Calculated properties

gaseous SnH2(OH)2⁻, doublet, anion of: dihydridodihydroxotin by ωB97X-D3(BJ) => minimum Hirshfeld spin population on a terminal H atom bonded to the central Sn 0.03, highest spin population (Hirshfeld) on one monatomic H ligand of the Sn center 0.18, lowest spin population of any hydroxido ligand from Hirshfeld analysis 0.01, highest Hirshfeld spin population of any OH ligand 0.19